[rev-vdW-DF2] clean Ta(110), ordered monolayer of the carboxylic acid C7H5F9O2 (R-COOH → RCOO* + ½ H2, R = 1H,1H,2H,2H-perfluorohexyl), 3.72 molecules per square nanometre, with 2 in the computational cell (remark: this kind of calculation missed its lab check; such changes were mostly too negative; a carboxylate has bent over, and binds through its carbon too): change in work function on coating = 0.62 eV
[rev-vdW-DF2] clean Al(111), ordered monolayer of the sulfonic acid C18H38O3S (R-SO3H → RSO3* + ½ H2, R = octadecyl), 3.63 molecules per square nanometre, with 1 in the computational cell (remark: this kind of calculation missed its lab check; such changes were mostly too negative; a thicker slab binds a little more weakly): change in work function on coating = -0.28 eV
[optB88-vdW on rev-vdW-DF2 geometries] clean Co(0001), ordered monolayer of the carboxylic acid C13H23F3O2 (R-COOH → RCOO* + ½ H2, R = 12,12,12-trifluorododecyl), 3.17 molecules per square nanometre, with 1 in the computational cell (remark: this kind of calculation missed its lab check; such changes were mostly too negative; noisy by about 0.05 eV): change in work function on coating = -0.56 eV
[optB88-vdW on rev-vdW-DF2 geometries] clean Ag(111), ordered monolayer of the carboxylic acid C11H5F17O2 (R-COOH → RCOO* + ½ H2, R = 1H,1H,2H,2H-perfluorodecyl), 2.32 molecules per square nanometre, with 1 in the computational cell (remark: this kind of calculation missed its lab check; such changes were mostly too negative; noisy by about 0.05 eV): change in work function on coating = 0.61 eV